Computed values

Li₄OI₂ (I4/mmm) by r²SCAN0 → computed VBM–CBM gap 6.53 eV